First-principles data

compound  space group  theory  result
AgCCa₂Ir  P4/mmm, no. 123  HSE06  C33 424.6 GPa; C44 24.02 GPa; Poisson's ratio (Voigt–Reuss–Hill average) 0.265; polycrystalline longitudinal elastic wave velocity vl 4.638 km/s; isotropic aggregate VS 2.625 km/s; Debye temperature derived from elastic moduli 317.8 K
AlO₂Pt  R3̄m, no. 166  HSE06  C33 774.5 GPa; C44 79.03 GPa; Poisson's ratio (Voigt–Reuss–Hill average) 0.276; polycrystalline longitudinal elastic wave velocity vl 6.349 km/s; isotropic aggregate VS 3.534 km/s; Debye temperature derived from elastic moduli 538.5 K
PdZr  P4/nmm, no. 129  HSE06  C33 199.0 GPa; C44 64.11 GPa; Poisson's ratio (Voigt–Reuss–Hill average) 0.322
PRhTa  P6̄2m, no. 189  PBEsol  C33 365.0 GPa; C44 131.2 GPa; Poisson's ratio (Voigt–Reuss–Hill average) 0.305; polycrystalline longitudinal elastic wave velocity vl 5.740 km/s; isotropic aggregate VS 3.042 km/s; Debye temperature derived from elastic moduli 420.0 K